Simulation summary

DD-PBE0 on HSE06 geometries run on alpha-Al2O3 (space group R-3c), Zr on Al's site, charge 0, spin 1/2, about C1 symmetry, nucleus: Al with 6 O at 1.84 to 1.97 Å, 3.57 Å from the atom with the most spin (remark: the isotropic part lacks core polarization) finished: a_iso(²⁷Al) = 4.32 MHz, ²⁷Al dipolar hyperfine coupling b (A_∥ = a_iso + 2b) = 0.57 MHz
PBEsol on HSE06 geometries run on wurtzite AlN (space group P63mc), Al on N's site, charge 0, spin 1, about C3v symmetry, nucleus: Al with 4 N at 1.87 to 1.90 Å, 4.88 Å from the atom with the most spin, mean of 6 alike (remark: the isotropic part lacks core polarization) finished: a_iso(²⁷Al) = 8.18 MHz, ²⁷Al dipolar hyperfine coupling b (A_∥ = a_iso + 2b) = 0.85 MHz